Computed values

* β-gallia, complex formed by Ga-site In and interstitial Ga, charge +1, on the Ga site with 6 O at 1.94 to 2.07 Å: r2SCAN O Bader charge (mean of 2 atoms, 3.1 Å from defect centre) -1.30 e, O Bader charge (one atom, 3.3 Å from the defect center) -1.31 e, O Bader charge (one atom, 3.4 Å from the defect center) -1.29 e, Ga Bader charge (one atom, 3.4 Å from the defect center) 1.90 e, O Bader charge (one atom, 3.6 Å from the defect center) -1.31 e, Ga Bader charge (one atom, 3.7 Å from the defect center) 1.88 e
* the aqueous oxidation of the Si-Si bond of SiH-Si across the dimer of a nine-atom cage cut from Si(100) and capped with H (a cluster model of silicon) by peracetic acid, 3 further explicit waters, etchant at 1 mol/L, one-step oxidation: ωB97M-V/SMD//B3LYP-D4 (remark: this method missed its lab check; the change with temperature is unreliable) free energy of activation ΔG$_{act}$ (80 °C, max. rise from reactants or any prior minimum) 122.2 kJ mol⁻¹, log10 k (Eyring, per bond, k in s⁻¹, 80 °C, 1 M etchant) -5.2
* reaction SiHI⁺(g) → SiH(g) + I⁺(g): ωB97M-V//ωB97X-D3(BJ) (remark: not checked against measurements) energy change on dissociation at 0 K 4.51 eV
* third intermediate in the aqueous cleavage of the Si-N bond of Si(CH3)(NH2)2-NHSiH3 (a cluster model of SiCN) by HF, 3 further explicit waters, etchant at 1 mol/L, associative path; at this point: adduct: B3LYP-D4/C-PCM silicon–nitrogen separation along the bond to the leaving group 1.741 Å, Si-O bond length (entering group) 1.658 Å, entering group–reaction centre–leaving group bond angle 121 °
* gas-phase dissociation P(vinyl)⁺ (rearranged) → P⁺ + C2H3: ωB97M-V//ωB97X-D3(BJ) (remark: not checked against measurements) energy change on dissociation at 0 K 5.30 eV
* orthorhombic Rb$_{5}$Cd$_{2}$Tl$_{11}$ (#38), r2SCAN structure, axes a < c < b: r²SCAN with spin–orbit coupling areal ballistic conductance for transport normal to the (001) plane 0.0260 ×10¹⁵ S/m², areal ballistic conductance for transport normal to the (100) plane 0.113 ×10¹⁵ S/m², areal ballistic conductance for transport normal to the (010) plane 0.0263 ×10¹⁵ S/m², areal ballistic conductance for transport normal to the (110) plane 0.108 ×10¹⁵ S/m², areal ballistic conductance for transport normal to the (101) plane 0.105 ×10¹⁵ S/m², areal ballistic conductance for transport normal to the (011) plane 0.0264 ×10¹⁵ S/m²
* an extra Cu atom in amorphous Zn2SiO4, mean over cells' lowest sites: r2SCAN (remark: not checked against measurements; a learned potential made the glass) (1+/2+) CTL above the VBM 1.15 eV
* surface-fluorinated ($\bar{1}$11)-oriented monoclinic HfO$_{2}$ (fluorine areal density 18.3 nm⁻²), surface Hf atom (bonded to 4 F and 4 O; 2.2 Å below the adsorbate-free surface's top heavy atom) beside intact adsorbed acetic acid, coverage 0.76 per nm²: HSE06 ΔSCF on r²SCAN+rVV10 geometries (remark: its lab check passed, but had no case like this; the surface is metastable, as it has a lower form; a bond of the surface opens; less sure for a transition metal in a compound) Hf 4f7/2 binding energy shift relative to the substrate peak 0.94 eV